Q: What does optB88-vdW give for Sn₂BO₃Br (P321, #150)?
A: The average electron effective mass is 0.87 m0.

Task: estimate the PBEsol+SOC result for ZnMnP (P4/nmm, #129).
Answer: net magnetization 0.6 μB per atom

Q: What does DFT (r2SCAN) give for KHCl₂ (R3̄m, #166)?
A: The ε(0) is 9.

Q: What does PBEsol+D3(BJ) give for CsRbAu₂Cl₂F₄ (Cm, #8) (remark: doubtful)?
A: The hole eff. mass (directional harmonic avg.) is 2.437 m0.

Q: What does DFT (LDA) give for SrSc₂O₄ (Ama2, #40) (+1% biaxial strain in the (010) plane)?
A: The theoretical electronic band gap is 3.4 eV.

Task: estimate the DFT (PBEsol) result for Ti3GeN4O2 (P1).
Answer: ε(0) 11

Task: estimate the DFT (r2SCAN) result for CuAsS2 (Pnma).
Answer: ΔE_f -0.2 eV/atom

Q: What does vdW-DF-C09 give for ZrTa₃Si₄Te₄ (I4mm, #107)?
A: The density of states N(E) averaged over approximately E_F ± 0.4 eV is 0.385 states/eV per atom.